clean NiSi(010) slab (Miller indices referred to the Pnma cell with b shortest), F atom (bonded to Si of the surface) of reacted MoF6 (split into F4Mo (on Ni and Si) and 2 × F (on Si)), coverage = 0.89/nm2 / r2SCAN+rVV10 (remark: the thin slab distorts; the surface is metastable, as it has a lower form; other products may be lower) / adsorbate–surface F–Si bond length: 1.60 angstrom / z − z(top heavy atom of the adsorbate-free surface): 1.5 angstrom
4H-SiC(0001), with one H on each top Si atom, F atom (bonded to Si of the surface; accepting an H bond from F) of reacted XeF2 (split into Xe (with no bond to the surface), HF (with H from the slab, with no bond to the surface) and F (on Si)), coverage 1.02 per nm² / r2SCAN+rVV10 (remark: other products may be lower) / adsorbate–surface F–Si bond length: 1.62 angstrom / H···A distance as acceptor A in F–H···A: 1.79 angstrom / z − z(top heavy atom of the adsorbate-free surface): 1.6 angstrom
pristine NiAl(110), F atom (bonded to Si, and to Al of the surface) of intact adsorbed SiMe3F, coverage = 1.08/nm2 / r2SCAN+rVV10 / fluorine–silicon bond length: 1.67 angstrom / adsorbate–surface F–Al bond length: 2.07 angstrom / z − z(top heavy atom of the adsorbate-free surface): 2.2 angstrom
α-cristobalite SiO2(101) slab terminated by 2.4 Me3SiO and 2.4 OH groups per nm² of surface, F atom (bonded to Si of the surface) of reacted NF3 (split into CH3F2N (with CH3 from the slab, with no bond to the surface) and F (on Si)), coverage = 0.61/nm2 / r2SCAN+rVV10 (remark: one of several forms of this termination; other products may be lower) / adsorbate–surface F–Si bond length: 1.60 angstrom / z − z(top heavy atom of the adsorbate-free surface): -0.7 angstrom
diamond cubic Si (space group Fd-3m), As on Si's site next to interstitial F, charge 0, C3v symmetry / RPBE at r2SCAN's lattice / length of the F–Si bond at the defect center in a supercell of 64 lattice sites: 1.818 angstrom
disilicon dinitride oxide (Si2N2O) (space group Cmc21, orthorhombic), point defect F_O, charge state -1, C1 symmetry / PBEsol at r2SCAN's lattice / F–Si bond length at the defect: 1.786 angstrom
pristine RuAl(110), F atom (in F3Si; bonded to Si; one of 2 alike) of reacted SiF4 (split into F3Si (on Ru) and F (on Al and Ru)), coverage = 1.00/nm2 / r2SCAN+rVV10 (remark: other products may be lower) / fluorine–silicon bond length: 1.59 angstrom / z − z(top heavy atom of the adsorbate-free surface): 3.3 angstrom
bare a-InGaZnO4, F atom (bonded to Si, and to In of the surface) of intact adsorbed SiF4, coverage = 0.86/nm2 / r2SCAN+rVV10 (remark: one small patch, and a learned potential made the glass) / fluorine–silicon bond length: 1.74 angstrom / adsorbate–surface F–In bond length: 2.30 angstrom / z − z(top heavy atom of the adsorbate-free surface): -0.2 angstrom